DFT results

* B3BiAsSb (space group P3m1): GLLB-SC calculated band gap 0.6 eV